Calculated properties

compound; case; method; remark; electron-impact ionization rate coefficient (Maxwellian electrons, kT = 2 eV) [m³/s]; electron-impact ionization rate coefficient (Maxwellian electrons, kT = 3 eV) [m³/s]; electron-impact ionization rate coefficient (Maxwellian electrons, kT = 5 eV) [m³/s]
gaseous Si(OMe)3(OAc); name: (acetato)trimethoxysilane; binary-encounter-Bethe (BEB) theory on Hartree-Fock orbitals with an ωB97M-V threshold; not checked against measurements; 2.3e-16; 2.3e-15; 1.9e-14